Simulation summary

When the reaction O-H* + Hf(NMe2)4 → O-Hf(NMe2)3* + HNMe2 (Hf(NMe2)4 = tetrakis(dimethylamido)hafnium) at a full inhibitor layer of butyltrihydroxysilane (bound by Si(nBu)(OH)3 + H* → SiC4H11O2* + H2O; 2.8 per nm²) on amorphous SiO2 with 4.1 OH per nm² (1.45 nm² cell) is calculated with r2SCAN+rVV10 (remark: not checked against measurements; an unconfirmed saddle; one patch of a glass that a learned potential made; the slab has a lower form), the transition-state energy (relative to the separated reactants) is -0.41 eV and the activation barrier (from the adsorbed state) is 0.98 eV.